DFT results

monoclinic ZrO₂ in #14, substitutional scandium impurity at the zirconium site, q = +1, S = 1, approximate C1 symmetry by DD-PBE0 on HSE06 geometries (remark: a lower, rearranged state exists) → net spin magnetization summed over all O sites 2.07 electrons, net spin magnetization summed over all Sc sites -0.01 electrons, net spin magnetization summed over all Zr sites -0.06 electrons